{"compound": "fcc Cu Σ11 (113)[1-10] symmetric tilt GB with N at the boundary", "system": "interstitial, 3.14 solute atoms/nm²", "method": "DFT (r2SCAN)", "nearest-neighbour N–Cu spacing (minimum) [Å]": 1.97, "Bader charge qB of the N impurity [e]": -1.24, "Δδn (normal expansion, relative to clean GB) [Å]": 0.09}